First-principles data

We ran DFT-r2SCAN on LiInO2 (P6_3/mmc, hexagonal) (remark: without LO-TO splitting) and found that its highest zone-center phonon frequency is 917 cm⁻¹.
When FeNiB2 (Amm2, orthorhombic) is calculated with TPSS, the theoretical band gap is 0.0 eV.
We ran DFT-r2SCAN on W4N3 (I4/mmm, tetragonal) and found that its density of states within about 0.2 eV of the Fermi level is 0.690 states/eV per atom.
When BaPbF2Cl2 (R-3m, rhombohedral) is calculated with DFT-PBE, the density is 4.665 g/cm³, the mean distance to the nearest neighbour is 2.838 Å, the lattice constant a is 4.433 Å, the lattice constant c is 28.46 Å and the mean distance from the Pb site to its 6 nearest neighbours is 2.672 Å.
We ran DFT (LDA) on ordered SnSe1.5Te0.5 (P3m1, trigonal) and found that its density of states within about 0.4 eV of the Fermi level is 0.473 states/eV per atom.
We ran DFT-PBE on Mg3PbS4 (Pm-3m, cubic) and found that its density is 4.097 g/cm³, its mean distance to the nearest neighbour is 2.745 Å, its lattice constant a is 5.491 Å and its mean distance from the Pb site to its 6 nearest neighbours is 2.745 Å.
When Ba2FeTaO6 (P4/mmm, tetragonal) is calculated with DFT (LDA), the lattice constant a is 3.954 Å, the lattice constant c is 8.073 Å, the density is 7.994 g/cm³ and the mean distance to the nearest neighbour is 2.113 Å.
We ran DFT-HSE06 on Hf2ZrVO8 (Cmmm, orthorhombic) and found that its theoretical band gap is 2.7 eV.
We ran GFN1-xTB (tight binding) on PbSiGe6 (Amm2, orthorhombic) (remark: doubtful: the k-mesh, or the interpolation on it, may be too coarse) and found that its density of states within about 0.2 eV of the Fermi level is 0.061 states/eV per atom.
We ran DFT-PBEsol on SiGe (P3m1) (+2% biaxial strain in the (10-10) plane) (remark: doubtful: the gap is so narrow that the bands may be crossed or inverted) and found that its theoretical band gap is 0.1 eV. Experiment gives Si0.5Ge0.5 (alloy, amorphous) an optical gap of 1.43 eV (film, hydrogenated a-Si,Ge:H, about 50 at.% Ge, magnetron sputtered, Tauc plot).
We ran DFT-PBE on Zr4CoSi (P4/mcc, tetragonal) and found that its lattice constant a is 6.527 Å and its lattice constant c is 5.346 Å.
When TaVCN (P3m1, trigonal) is calculated with TPSS, the density of states within about 0.2 eV of the Fermi level is 0.655 states/eV per atom and the mean Fermi velocity is 2.915 10⁵ m/s.